| Crystal | Space group | System | Theory | Result |
|---|---|---|---|---|
| tetragonal TaNbSe | P4/nmm | (0 0 1)-oriented surface | rev-vdW-DF2 | work function 4.14 eV |
| tetragonal ScZrPb | P4/nmm | - | r²SCAN | mean atomic volume 24.4 A^3/atom |
| orthorhombic K2Ag2GeSe4 | Fddd | - | r²SCAN+rVV10 | net magnetic moment μ 0.00 μB per atom |
| B19 TiPd | Pmma | (100) surface | r²SCAN | surface energy σ 1.76 J/m^2 |